First-principles data

According to r2SCAN meta-GGA, RbK3N4F2 [Cm] (10 GPa) has a largest Rb–ligand distance in the first coordination shell of 2.945 Å and a relative volume change of -20.67 %. At the r2SCAN meta-GGA level, RbNaMgO2 [C2/c] ((001) plane strained biaxially by +1.5%) shows a largest Rb–ligand distance in the first coordination shell of 3.256 Å and a (001) out-of-plane strain of -1.037 %.